Relaxed structures from a DFT study of a Si vacancy near the interface of HfO2/SiO2 on Si0.75Ge0.25(001) strained to Si

They can include metastable forms and reference structures, such as a clean host or a free molecule. Learned potentials proposed many of the starting structures, and made any amorphous part.

A periodic cell (Ge22H4Hf33O130Si99, charge -4), relaxed in r2SCAN:
288
Lattice="10.8885 0 0 0 10.8885 0 1.0626 -0.3853 38.1647" pbc="T T T"
O 2.9 2.716 0.08
O 8.33 8.123 0.129
Si 9.511 9.243 0.233
Si 4.09 3.831 0.255
Si 2.012 6.985 0.342
Si 4.081 9.344 0.314
Si 1.639 1.719 0.37
Si 7.229 6.967 0.428
Si 7.577 1.766 0.545
Si 9.214 3.534 0.554
Si 0.265 8.091 1.523
Ge 2.853 0.017 1.581
Si 5.73 2.744 1.627
Si 8.616 0.026 1.719
Si 3.077 5.42 1.703
Ge 5.62 8.164 1.659
Ge 0.133 2.714 1.846
Ge 8.336 5.365 1.752
Si 4.326 1.377 2.958
Si 9.845 6.736 2.996
Si 1.514 9.483 2.998
Ge 7.066 9.587 2.994
Si 4.363 6.767 3.115
Ge 1.644 4.077 3.153
Si 6.973 4.052 3.166
Si 9.921 1.227 3.311
Si 5.621 0.012 4.363
Ge 8.431 8.131 4.369
Si 2.933 8.173 4.357
Si 8.414 2.664 4.468
Si 0.238 5.444 4.479
Si 5.667 5.437 4.522
Ge 2.919 2.473 4.58
Si 0.492 10.821 4.674
Si 4.07 9.74 5.717
Si 6.962 1.36 5.76
Si 9.835 3.991 5.846
Si 4.254 4.068 5.762
Si 7.009 6.849 5.82
Si 1.56 6.86 5.769
Si 9.771 9.512 5.761
Si 2.234 0.652 6.457
Ge 8.363 0.003 7.124
Ge 2.895 5.46 7.145
Si 5.537 8.306 7.103
Si 0.4 2.537 7.198
Ge 5.574 2.703 7.161
Si 8.413 5.452 7.166
Ge 11.064 8.164 7.2
Ge 1.571 9.814 8.315
Si 4.021 1.355 8.367
Si 9.714 1.403 8.53
Ge 6.955 4.141 8.521
Si 4.263 6.878 8.496
Si 6.932 9.583 8.522
Si 1.5 4.117 8.556
Si 9.679 6.822 8.586
Si 5.534 0.104 9.799
Ge 2.88 8.304 9.818
Si 10.992 -0.003 9.878
Ge 8.305 2.729 9.934
Si 2.933 2.819 9.871
Si 5.58 5.517 9.905
Si 11.047 5.481 9.939
Si 8.292 8.221 9.909
Si 1.508 1.419 11.086
Si 4.319 9.599 11.216
Si 6.896 1.363 11.32
Si 9.662 4.129 11.272
Si 4.264 4.155 11.326
Si 1.521 6.894 11.254
Si 6.938 6.854 11.262
Si 9.639 9.572 11.323
Ge 2.905 0.126 12.47
Ge 11.026 2.673 12.526
Si 2.93 5.599 12.649
Si 8.26 0.008 12.743
Si 5.609 2.766 12.731
Ge 8.284 5.492 12.674
Ge 5.625 8.225 12.707
Si 11.043 8.214 12.655
Ge 1.533 4.115 13.846
Si 1.597 9.624 13.861
Si 9.712 1.329 14.028
Si 4.232 1.355 14.039
Si 6.937 4.116 14.149
Si 9.702 6.865 14.05
Si 4.19 6.941 14.166
Ge 6.989 9.55 14.318
Si 2.597 2.535 15.203
Si 10.877 5.226 15.204
Si 0.496 0.202 15.29
Si 8.672 2.975 15.299
Si 3.214 8.801 15.339
Si 5.793 5.777 15.437
Si 5.009 10.449 15.371
Si 8.217 7.848 15.6
O 1.494 1.433 15.704
O 9.781 4.108 15.773
O 7.017 6.775 15.867
H 0.755 5.833 16.313
O 8.158 2.188 16.642
O 3.042 3.297 16.568
O 11.174 10.292 16.719
H 5.245 -0.004 16.779
O 2.446 8.686 16.82
O 5.093 5.432 16.875
O 8.879 8.057 17.098
Si 1.254 9.397 17.695
O 6.459 3.551 18.005
Si 7.835 2.704 18.145
Si 2.577 3.354 18.119
O 10.035 5.892 18.139
O 1.052 3.955 18.222
Si 5.301 4.65 18.271
Si 9.771 7.481 18.339
O 11.191 8.259 18.351
O 9.206 3.454 18.633
O 2.668 1.879 18.737
O 3.814 4.205 18.777
Si 10.488 4.471 18.808
O 1.946 10.266 18.867
O 7.393 1.49 19.094
O 5.949 5.548 19.452
Si 2.106 0.75 19.752
O 8.978 7.688 19.761
O 0.609 1.265 20.133
O 6.685 10.008 20.073
Si 7.562 0.478 20.341
O 9.172 0.22 20.4
O 10.719 4.717 20.371
Si 6.41 5.161 20.97
O 2.984 0.58 21.069
Si 10.343 0.988 21.2
O 7.853 4.51 21.23
Si 9.231 7.946 21.354
Hf 6.029 8.768 21.457
O 5.309 4.135 21.599
O 10.459 8.86 21.621
O 6.41 6.639 21.661
O 7.209 1.09 21.776
O 3.306 5.722 21.864
O 9.973 2.379 22.013
Hf 9.756 4.419 22.019
O 4.163 8.2 22.035
O 9.341 6.549 22.23
O 7.908 8.557 22.182
O 2.862 3.133 22.29
O 1.571 7.639 22.315
Si 3.921 4.318 22.387
O 10.799 0.171 22.522
Si 3.039 7.149 22.542
O 5.468 10.206 22.711
Hf 3.187 1.114 23.066
O 11.307 4.745 23.317
Hf 0.699 9.198 23.252
O 2.557 9.925 23.432
Hf 7.609 6.62 23.492
O 5.096 1.95 23.57
Hf 6.656 0.792 23.671
O 1.424 1.768 23.758
O 6.479 5.011 23.994
Hf 10.377 1.489 24.136
O 8.388 2.006 24.144
O 3.915 4.527 24.055
O 8.861 4.85 24.115
O 3.363 7.179 24.214
O 5.894 7.602 24.176
Hf 4.424 9.188 24.245
Hf 1.908 3.649 24.392
O 11.465 7.796 24.793
Hf 10.481 5.972 24.881
O 8.739 7.449 24.94
O 10.631 10.561 24.933
O 3.707 0.353 25.122
O 6.17 10.119 25.054
Hf 7.466 3.583 25.17
Hf 5.048 5.935 25.152
O 10.968 3.019 25.463
Hf 4.433 2.301 25.607
O 1.397 5.467 25.649
O 6.555 1.658 25.679
O 5.595 4.059 26.146
O 2.636 3.003 26.225
Hf 2.148 7.313 26.167
O 3.695 8.789 26.16
O 6.687 6.319 26.497
O 3.771 6.047 26.694
O 8.543 9.789 26.683
O 9.796 6.004 26.767
Hf 6.713 -0.195 26.893
Hf 8.283 7.62 26.917
O 1.412 0.752 27.04
O 1.259 9.103 27.027
Hf 10.479 10.377 26.961
Hf 3.035 10.525 27.006
O 7.982 3.763 27.062
O 9.883 1.416 27.237
Hf 0.9 2.699 27.352
O 4.687 0.859 27.481
O 6.461 8.838 27.73
Hf 6.48 4.928 28.034
O 9.968 7.986 28.15
O 1.924 6.9 28.241
O 7.224 1.14 28.366
O 10.338 3.91 28.389
Hf 8.827 2.492 28.521
O 2.145 3.853 28.558
O 4.845 3.733 28.672
Hf 3.371 5.475 28.664
O 8.018 6.18 28.703
Hf 9.943 5.869 28.867
O 5.216 6.415 29.024
O 2.771 9.717 28.991
Hf 0.844 8.518 29.12
O 10.61 10.327 29.07
Hf 5.524 1.887 29.288
O 0.912 1.87 29.549
Hf 5.751 8.35 29.542
O 7.257 3.482 29.553
O 5.369 10.488 29.844
O 3.684 1.502 30.048
O 11.032 6.961 30.271
O 9.246 1.874 30.432
Hf 2.348 2.987 30.376
O 7.371 8.231 30.534
O 2.927 5.144 30.581
Hf 10.883 0.496 30.745
Hf 3.556 10.349 30.665
O 9.51 4.645 30.939
O 4.377 8.466 31.063
O 0.971 9.361 31.051
O 5.828 2.487 31.387
Hf 7.894 3.23 31.521
O 1.936 0.85 31.793
O 1.049 3.696 31.832
Si 10.558 4.496 32.143
Si 7.704 8.419 32.098
O 7.063 4.918 32.239
O 3.498 3.377 32.256
Hf 11.164 7.872 32.286
O 9.87 0.088 32.447
O 2.38 7.21 32.448
O 9.169 7.871 32.367
O 7.446 9.961 32.497
Hf 2.501 5.18 32.624
Si 4.833 2.588 32.677
O 7.804 1.716 32.803
O 11.219 5.819 32.788
O 6.508 7.59 32.921
O 3.208 9.828 32.894
Si 8.401 0.255 33.093
O 4.259 1.111 33.065
O 4.733 5.943 33.121
Hf 4.049 7.948 33.121
Si 2.749 0.468 33.167
O 9.785 3.574 33.267
Si 6.381 5.937 33.253
O 5.454 3.289 34.02
O 11.202 8.706 34.099
O 1.934 0.771 34.496
O 2.449 5.176 34.592
O 8.277 0.065 34.72
O 7.209 5.831 34.66
Si 10.005 3.424 34.917
O 3.432 7.587 34.997
O 11.534 2.877 35.252
O 9.275 7.452 35.408
O 3.51 2.521 35.506
O 8.82 2.49 35.463
O 9.655 4.9 35.464
Si 10.776 8.121 35.534
Si 1.978 1.946 35.624
Si 5.137 2.78 35.555
Si 8.502 6.047 35.635
Si 2.459 6.421 35.621
O 6.229 1.556 35.711
Si 7.841 1.221 35.762
O 11.838 6.956 35.89
O 5.463 3.78 36.802
O 10.837 9.185 36.791
O 1.88 1.256 37.082
O 2.854 5.822 37.084
O 7.875 5.974 37.128
H 5.771 9.511 37.246
O 8.19 0.732 37.252
H 10.79 3.561 37.397
O 4.057 7.821 38.025

A periodic cell (Ge22H4Hf33O130Si99, charge -4), relaxed in r2SCAN:
288
Lattice="10.8885 0 0 0 10.8885 0 1.0626 -0.3853 38.1647" pbc="T T T"
O 2.884 2.829 0.127
O 8.378 8.172 0.172
Si 4.104 3.912 0.277
Si 2.068 7.106 0.341
Si 9.55 9.305 0.259
Si 4.127 9.441 0.334
Si 1.652 1.792 0.389
Si 9.195 3.597 0.543
Si 7.261 7.025 0.451
Si 7.571 1.818 0.556
Ge 2.882 0.101 1.603
Si 5.723 2.791 1.647
Si 0.323 8.19 1.574
Si 8.63 0.089 1.721
Si 3.138 5.576 1.706
Ge 5.651 8.231 1.678
Ge 0.126 2.801 1.824
Ge 8.358 5.429 1.773
Si 4.344 1.41 3.004
Ge 1.611 4.268 3.043
Si 9.865 6.829 3.005
Ge 7.094 9.658 3.012
Si 1.596 9.582 3.073
Si 6.963 4.117 3.156
Si 4.384 6.904 3.196
Si 9.9 1.331 3.287
Si 5.666 0.047 4.415
Ge 2.957 2.776 4.406
Ge 8.473 8.201 4.396
Si 8.392 2.74 4.455
Si 5.697 5.504 4.53
Si 0.254 5.564 4.487
Si 3.016 8.341 4.519
Si 0.441 0.042 4.651
Si 6.989 1.418 5.763
Si 4.312 4.131 5.796
Si 9.761 4.128 5.794
Si 7.085 6.845 5.834
Si 1.617 6.933 5.799
Si 9.819 9.576 5.82
Si 4.332 9.776 5.993
Si 1.846 1.441 6.082
Ge 8.347 0.017 7.138
Si 5.672 8.194 7.144
Ge 5.411 2.526 7.16
Si 0.208 2.755 7.172
Si 8.388 5.447 7.189
Ge 2.909 5.479 7.165
Ge 0.281 8.256 7.246
Si 3.625 0.784 7.86
Si 9.729 1.367 8.531
Ge 6.887 4.022 8.479
Si 4.302 6.834 8.537
Si 6.986 9.525 8.55
Ge 1.767 9.803 8.506
Si 1.506 4.125 8.56
Si 9.724 6.828 8.578
Si 2.892 2.587 9.646
Si 5.423 -0.022 9.667
Si 11.009 -0.042 9.897
Ge 8.276 2.659 9.916
Si 5.575 5.412 9.902
Si 11.039 5.448 9.939
Ge 2.899 8.174 9.93
Si 8.321 8.164 9.924
Si 1.49 1.401 11.078
Si 6.809 1.266 11.225
Si 4.201 3.982 11.198
Si 9.63 4.086 11.244
Si 6.929 6.788 11.24
Si 4.345 9.529 11.235
Si 1.508 6.794 11.299
Si 9.637 9.526 11.323
Ge 2.907 0.089 12.433
Ge 10.992 2.635 12.508
Si 2.926 5.454 12.604
Si 8.205 -0.05 12.695
Si 5.569 2.683 12.668
Ge 8.277 5.452 12.657
Ge 5.63 8.148 12.712
Si 11.037 8.165 12.654
Ge 1.502 4.051 13.84
Si 1.597 9.585 13.817
Si 4.212 1.298 14.032
Si 9.662 1.281 13.986
Si 9.687 6.828 14.048
Si 6.902 4.059 14.084
Si 4.173 6.841 14.124
Ge 6.976 9.49 14.308
Si 0.467 0.149 15.231
Si 2.564 2.475 15.189
Si 10.853 5.179 15.189
Si 8.63 2.937 15.257
Si 3.193 8.719 15.286
Si 4.983 10.372 15.346
Si 5.78 5.71 15.41
Si 8.195 7.801 15.601
O 1.46 1.371 15.692
O 9.741 4.067 15.736
O 7.006 6.708 15.838
H 0.714 5.771 16.316
O 2.997 3.272 16.541
O 8.089 2.192 16.612
O 11.121 10.212 16.643
H 5.203 -0.099 16.762
O 2.402 8.607 16.759
O 5.101 5.358 16.857
O 8.825 8.024 17.112
Si 1.216 9.336 17.618
Si 7.823 2.68 18.132
Si 2.548 3.351 18.093
O 6.437 3.516 18.095
O 9.988 5.877 18.149
O 1.029 3.956 18.22
Si 5.282 4.634 18.284
O 11.163 8.226 18.327
Si 9.734 7.467 18.351
O 9.199 3.425 18.603
O 2.631 1.87 18.703
O 3.785 4.185 18.761
Si 10.459 4.458 18.799
O 1.913 10.244 18.761
O 7.464 1.422 19.054
O 5.888 5.57 19.458
Si 2.027 0.714 19.645
O 8.989 7.714 19.79
O 11.413 1.217 20.02
O 6.631 10.03 20.099
Si 7.517 0.485 20.363
O 10.664 4.688 20.369
O 9.108 0.18 20.568
O 2.901 0.533 20.979
Si 6.331 5.184 20.98
Si 10.359 0.971 21.199
O 7.777 4.502 21.191
Si 9.173 7.958 21.398
O 4.083 8.142 21.407
Hf 5.912 8.818 21.473
O 5.251 4.119 21.59
O 7.055 1.185 21.73
O 3.207 5.708 21.745
O 6.329 6.63 21.727
O 10.367 8.885 21.767
O 9.987 2.365 22.009
Hf 9.642 4.412 21.981
O 9.292 6.531 22.228
O 7.83 8.526 22.196
O 2.804 3.119 22.29
Si 3.839 4.344 22.322
Si 3.117 7.223 22.331
O 1.615 7.709 22.269
O 11.011 0.229 22.482
O 5.292 10.247 22.748
Hf 3.16 0.947 22.909
O 11.223 4.748 23.267
Hf 0.756 9.185 23.276
Hf 7.56 6.662 23.518
O 2.614 9.951 23.454
Hf 6.587 0.889 23.644
O 4.863 1.945 23.674
O 1.586 1.759 23.859
O 3.606 7.24 23.932
O 3.799 4.575 23.986
O 6.413 5.038 23.986
Hf 10.426 1.504 24.101
O 8.392 2.013 24.132
O 8.805 4.848 24.101
Hf 1.812 3.784 24.268
O 5.98 7.683 24.337
Hf 4.619 9.298 24.582
O 11.449 7.797 24.795
Hf 10.397 5.997 24.85
O 8.767 7.426 24.947
O 6.525 10.199 24.931
O 10.662 10.608 24.923
Hf 4.969 5.961 25.106
O 3.77 0.343 25.244
Hf 7.434 3.615 25.176
O 10.986 3.02 25.395
O 1.363 5.438 25.535
O 6.509 1.736 25.64
Hf 4.478 2.237 25.821
O 2.657 3.046 26.034
O 5.527 4.051 26.113
O 3.375 8.659 26.054
Hf 1.974 7.246 26.28
O 6.704 6.272 26.481
O 3.689 6.059 26.668
O 8.614 9.73 26.713
O 9.888 6.009 26.771
Hf 6.589 10.608 26.902
Hf 8.328 7.62 26.952
Hf 10.478 10.409 26.961
O 1.545 0.759 27.09
O 7.974 3.745 27.058
O 1.17 9.071 27.137
Hf 3.124 10.382 27.086
O 9.968 1.454 27.221
Hf 0.955 2.666 27.296
O 4.689 1.101 27.532
O 6.662 8.718 27.782
Hf 6.513 4.958 28.034
O 7.247 1.131 28.326
O 1.811 6.793 28.299
O 9.936 7.905 28.274
O 10.385 3.884 28.378
Hf 8.847 2.469 28.516
O 2.253 3.742 28.505
O 4.893 3.779 28.693
Hf 3.388 5.437 28.663
O 8.055 6.111 28.724
Hf 9.993 5.836 28.914
O 5.201 6.434 29
O 2.774 9.643 29.066
O 10.578 10.328 29.091
Hf 11.675 8.515 29.188
Hf 5.589 1.921 29.296
Hf 5.805 8.338 29.539
O 0.924 1.856 29.588
O 7.288 3.461 29.563
O 5.399 10.459 29.743
O 3.757 1.495 30.104
O 9.246 1.865 30.439
Hf 2.371 2.947 30.387
O 11.036 6.938 30.36
O 2.899 5.113 30.563
O 7.387 8.182 30.591
Hf 3.621 10.346 30.679
Hf 10.881 0.493 30.77
O 9.552 4.633 30.953
O 4.459 8.493 31.105
O 0.908 9.37 31.103
O 5.86 2.521 31.416
Hf 7.919 3.237 31.534
O 1.971 0.852 31.803
O 1.08 3.687 31.857
Si 7.717 8.423 32.145
Si 10.593 4.487 32.166
O 3.523 3.387 32.274
O 7.108 4.942 32.262
Hf 11.169 7.86 32.331
O 2.413 7.212 32.446
O 9.178 7.88 32.444
O 9.887 0.128 32.497
O 7.464 9.977 32.505
Hf 2.524 5.183 32.635
Si 4.861 2.609 32.7
O 7.811 1.736 32.832
O 11.247 5.803 32.834
O 3.245 9.842 32.898
O 6.521 7.608 32.987
Si 8.409 0.275 33.118
O 4.294 1.131 33.098
O 4.759 5.945 33.13
Hf 4.082 7.954 33.129
Si 2.783 0.481 33.177
O 9.805 3.573 33.287
Si 6.408 5.945 33.281
O 5.475 3.323 34.043
O 11.238 8.723 34.134
O 1.973 0.79 34.51
O 2.48 5.203 34.611
O 8.263 0.078 34.746
O 7.23 5.837 34.696
Si 10.024 3.437 34.934
O 3.451 7.62 35.006
O 11.555 2.892 35.274
O 9.304 7.474 35.444
O 8.842 2.501 35.487
O 3.531 2.557 35.534
O 9.672 4.914 35.482
Si 2.004 1.967 35.634
Si 5.155 2.823 35.577
Si 2.485 6.455 35.633
Si 10.806 8.143 35.565
O 6.239 1.596 35.745
Si 8.527 6.068 35.659
Si 7.847 1.245 35.781
O 11.861 6.972 35.925
O 5.481 3.829 36.823
O 10.875 9.218 36.815
O 1.914 1.281 37.099
O 2.901 5.899 37.11
O 7.909 6.017 37.159
O 8.191 0.76 37.276
H 5.835 9.638 37.291
H 10.769 3.626 37.388
O 4.085 7.954 38.001

A periodic cell (Ge22H4Hf33O130Si99, charge -3, net moment 1 μB), relaxed in r2SCAN:
288
Lattice="10.8885 0 0 0 10.8885 0 1.0626 -0.3853 38.1647" pbc="T T T"
O 2.877 2.834 0.089
O 8.378 8.177 0.131
Si 9.541 9.318 0.242
Si 4.095 3.918 0.266
Si 2.059 7.123 0.343
Si 4.122 9.449 0.325
Si 1.644 1.803 0.377
Si 7.255 7.039 0.436
Si 7.563 1.829 0.549
Si 9.188 3.606 0.532
Ge 2.875 0.108 1.591
Si 5.715 2.798 1.638
Si 0.314 8.206 1.567
Si 8.621 0.096 1.709
Si 3.132 5.583 1.695
Ge 5.648 8.241 1.669
Ge 0.121 2.812 1.814
Ge 8.352 5.44 1.758
Si 4.339 1.415 2.996
Ge 1.609 4.273 3.036
Si 9.861 6.835 2.995
Ge 7.092 9.661 3.007
Si 6.96 4.124 3.145
Si 1.593 9.591 3.068
Si 4.383 6.908 3.186
Si 9.896 1.336 3.275
Si 5.663 0.052 4.408
Si 8.389 2.744 4.445
Ge 2.955 2.779 4.401
Ge 8.472 8.205 4.393
Si 5.695 5.508 4.524
Si 0.251 5.57 4.479
Si 3.014 8.346 4.512
Si 0.436 0.049 4.644
Si 6.989 1.419 5.757
Si 4.312 4.132 5.79
Si 9.759 4.13 5.787
Si 7.084 6.847 5.831
Si 1.617 6.934 5.794
Si 9.819 9.578 5.816
Si 4.334 9.779 5.989
Si 1.844 1.443 6.077
Ge 8.345 0.017 7.136
Si 5.673 8.196 7.143
Ge 5.411 2.526 7.155
Si 0.207 2.757 7.167
Si 8.389 5.448 7.185
Ge 2.909 5.479 7.161
Ge 0.284 8.258 7.242
Si 3.626 0.784 7.859
Si 9.733 1.364 8.527
Ge 6.892 4.018 8.478
Si 4.306 6.831 8.534
Ge 1.773 9.801 8.509
Si 1.51 4.121 8.558
Si 9.729 6.825 8.576
Si 6.99 9.522 8.552
Si 2.894 2.58 9.648
Si 5.429 -0.025 9.673
Si 11.014 -0.045 9.897
Ge 8.283 2.653 9.915
Si 5.578 5.408 9.9
Si 11.045 5.444 9.94
Ge 2.906 8.168 9.931
Si 8.327 8.159 9.926
Si 1.498 1.391 11.084
Si 6.82 1.26 11.228
Si 4.21 3.977 11.199
Si 9.641 4.076 11.246
Si 6.934 6.78 11.242
Si 4.349 9.522 11.239
Si 1.517 6.788 11.303
Si 9.647 9.519 11.325
Ge 2.907 0.073 12.444
Ge 11.007 2.629 12.516
Si 2.935 5.449 12.609
Si 8.22 -0.055 12.699
Si 5.579 2.675 12.669
Ge 8.282 5.438 12.655
Ge 5.636 8.143 12.716
Si 11.048 8.159 12.66
Si 1.602 9.571 13.844
Ge 1.52 4.042 13.854
Si 4.225 1.285 14.029
Si 9.68 1.27 13.994
Si 9.696 6.81 14.041
Si 6.914 4.044 14.091
Si 4.18 6.838 14.132
Ge 6.99 9.481 14.308
Si 2.586 2.459 15.195
Si 10.862 5.168 15.192
Si 0.48 0.142 15.258
Si 8.649 2.924 15.263
Si 3.209 8.719 15.311
Si 5.792 5.703 15.405
Si 5.001 10.367 15.35
Si 8.206 7.784 15.589
O 1.476 1.365 15.709
O 9.753 4.058 15.757
O 7.015 6.699 15.855
H 0.719 5.769 16.32
O 8.129 2.164 16.626
O 3.038 3.224 16.565
O 11.149 10.23 16.694
H 5.221 -0.096 16.766
O 2.438 8.635 16.807
O 5.107 5.35 16.856
O 8.855 7.999 17.103
Si 1.24 9.346 17.661
Si 7.842 2.661 18.132
Si 2.579 3.313 18.108
O 6.457 3.498 18.076
O 1.053 3.911 18.23
O 10.023 5.853 18.166
Si 5.297 4.606 18.264
Si 9.762 7.445 18.333
O 11.183 8.218 18.351
O 9.212 3.405 18.637
O 2.678 1.848 18.761
O 3.807 4.17 18.775
Si 10.488 4.427 18.799
O 1.917 10.227 18.849
O 7.444 1.427 19.079
O 5.923 5.527 19.452
Si 2.067 0.709 19.719
O 8.987 7.676 19.775
O 0.574 1.248 20.096
O 6.675 9.996 20.105
Si 7.548 0.469 20.363
O 10.713 4.665 20.375
O 9.148 0.186 20.52
Si 6.387 5.137 20.96
O 2.919 0.534 21.073
Si 10.36 0.979 21.215
O 7.833 4.49 21.241
Si 9.211 7.932 21.363
Hf 6.01 8.74 21.453
O 5.289 4.111 21.608
O 6.386 6.61 21.668
O 10.405 8.874 21.695
O 7.136 1.124 21.771
O 3.272 5.701 21.872
O 9.989 2.363 22.049
Hf 9.731 4.41 22.001
O 4.148 8.182 22.049
O 9.331 6.53 22.236
O 7.876 8.522 22.195
O 2.846 3.107 22.329
O 1.552 7.631 22.326
Si 3.905 4.304 22.389
O 10.925 0.202 22.523
Si 3.019 7.135 22.549
O 5.447 10.195 22.716
Hf 3.155 1.054 23.014
O 11.291 4.742 23.326
Hf 0.689 9.19 23.273
O 2.565 9.908 23.439
Hf 7.59 6.597 23.489
O 5.023 1.927 23.611
Hf 6.626 0.791 23.664
O 1.492 1.765 23.859
O 6.463 4.985 24
Hf 10.395 1.491 24.136
O 3.881 4.515 24.058
O 8.849 4.838 24.123
O 8.39 1.971 24.159
O 3.351 7.162 24.221
O 5.882 7.583 24.19
Hf 4.43 9.164 24.254
Hf 1.863 3.718 24.386
O 11.453 7.793 24.815
Hf 10.446 5.983 24.893
O 8.722 7.433 24.941
O 10.612 10.56 24.925
O 3.692 0.343 25.135
O 6.173 10.121 25.057
Hf 7.474 3.573 25.179
Hf 5.038 5.915 25.162
O 10.964 3.031 25.457
O 1.381 5.46 25.642
O 6.548 1.657 25.675
Hf 4.463 2.254 25.685
O 5.581 4.025 26.14
O 2.644 3.004 26.184
Hf 2.143 7.308 26.176
O 3.688 8.781 26.165
O 6.68 6.298 26.499
O 3.758 6.032 26.694
O 8.545 9.785 26.685
O 9.787 6.002 26.775
Hf 6.733 -0.21 26.906
Hf 8.28 7.606 26.927
O 1.413 0.756 27.028
O 1.26 9.109 27.028
Hf 10.479 10.384 26.968
Hf 3.017 10.509 27.02
O 7.98 3.762 27.067
O 9.887 1.423 27.232
Hf 0.91 2.703 27.357
O 4.667 0.887 27.465
O 6.453 8.835 27.724
Hf 6.487 4.928 28.053
O 1.926 6.905 28.242
O 9.965 7.985 28.152
O 7.223 1.151 28.355
O 10.348 3.916 28.384
Hf 8.839 2.496 28.534
O 2.172 3.842 28.544
O 4.86 3.73 28.676
Hf 3.373 5.48 28.679
O 8.016 6.189 28.708
Hf 9.945 5.871 28.893
O 5.22 6.417 29.025
O 2.767 9.73 28.996
Hf 0.839 8.525 29.131
O 10.608 10.335 29.067
Hf 5.544 1.898 29.329
O 0.918 1.877 29.538
O 7.274 3.49 29.562
Hf 5.753 8.355 29.552
O 5.373 10.506 29.826
O 3.694 1.518 30.053
O 11.04 6.969 30.272
O 9.258 1.887 30.435
Hf 2.348 2.996 30.388
O 7.378 8.254 30.531
O 2.914 5.147 30.58
Hf 3.561 10.367 30.67
Hf 10.89 0.505 30.754
O 9.529 4.672 30.923
O 4.38 8.487 31.053
O 0.968 9.377 31.051
O 5.838 2.511 31.395
Hf 7.911 3.255 31.545
O 1.942 0.874 31.788
O 1.052 3.708 31.84
Si 10.568 4.52 32.141
Si 7.714 8.438 32.099
O 7.072 4.943 32.242
O 3.506 3.397 32.257
Hf 11.175 7.894 32.309
O 2.393 7.228 32.444
O 9.179 7.884 32.358
O 9.878 0.11 32.452
O 7.459 9.979 32.498
Hf 2.512 5.2 32.648
Si 4.841 2.614 32.689
O 7.809 1.731 32.799
O 11.232 5.838 32.79
O 6.51 7.611 32.913
O 3.212 9.854 32.877
Si 8.408 0.274 33.105
O 4.269 1.132 33.06
O 4.738 5.966 33.122
Hf 4.058 7.972 33.129
Si 2.756 0.494 33.169
O 9.769 3.606 33.252
Si 6.388 5.96 33.261
O 5.464 3.324 34.02
O 11.207 8.748 34.097
O 1.945 0.805 34.494
O 2.463 5.221 34.609
O 8.275 0.095 34.727
O 7.214 5.869 34.665
Si 10.003 3.461 34.913
O 3.432 7.636 34.987
O 11.537 2.913 35.229
O 8.816 2.526 35.446
O 9.657 4.943 35.444
O 9.281 7.501 35.399
O 3.516 2.566 35.493
Si 10.78 8.171 35.542
Si 1.984 1.987 35.621
Si 5.144 2.825 35.565
Si 8.511 6.095 35.64
Si 2.462 6.475 35.634
O 6.228 1.595 35.709
Si 7.839 1.258 35.767
O 11.836 6.995 35.876
O 5.475 3.833 36.801
O 10.862 9.239 36.788
O 1.896 1.306 37.08
O 2.87 5.925 37.104
O 7.897 6.037 37.135
O 8.19 0.782 37.256
H 5.83 9.644 37.278
H 10.748 3.622 37.364
O 4.084 7.958 37.982
